compound; symmetry; case; functional; remark; result
cubic RuAl; Pm-3m, no. 221; bound Ar–vacancy pair, with the vacancy on the Ru site,, Ar neighbors: 8 Al + 6 Ru, incl. vacancy formation energy, μ(Ar) from Ar(g), μ(Ru) from elemental Ru; RPBE on rescaled r2SCAN geometries; not checked against measurements; "heat of solution without zero-point correction 7.51 eV; solution energy E_sol with r²SCAN ZPE 7.54 eV"
Si22C22O33H66 supercell representing low-k OSG (SiCOH) with one terminal methyl per Si; -; one He atom, lowest-energy solute site in one amorphous cell, centred 2.73 Å from the nearest atom of the solute-free host, minimum solute–host separation r(He–H) = 2.74 Å; rev-vdW-DF2 on r2SCAN+rVV10 geometries; "not checked against measurements; the glass is a bond-switching model"; solution energy (relative to the free gas, negative if bound) -0.05 eV